Simulation summary

crystal	system	theory	remark	adsorption energy E(surface + adsorbate) − E(surface) − E(free adsorbate) [eV]
bare InN(000-1)-2×2 surface with In adatoms	reaction GaCl(g) → GaCl* (adsorption of a growth species), 1.30 nm² cell	HSE06-D3(BJ)//r²SCAN+rVV10	not checked against measurements; a bond of the slab itself opens	-3.65